Task: estimate the HSE06 hybrid DFT result for the cesium manganese arsenide CsMnAs (P4/nmm, tetragonal).
Answer: largest spin moment on one atom 4.098 μB

Task: estimate the DFT (PBE) result for the cadmium mercury zinc telluride CdHg2ZnTe4 (Pmm2, orthorhombic).
Answer: volume 34.8 Å³/atom

Q: What does DFT (PBE) give for ordered KCl0.5Br0.5 (R-3m, rhombohedral)?
A: The formation energy is -1.96 eV/atom.

Task: estimate the GFN1-xTB (tight binding) result for the magnesium zinc gallium oxide MgZnGa4O8 (F-43m, cubic).
Answer: bulk modulus 97 GPa